Tantalum replacing aluminum (Ta<sub>Al</sub>) in B3 AlSb (neutral, 2 unpaired electrons) was studied in r²SCAN, where its on-site IFC of Ta (isotropic) equals 12.3 eV/Å².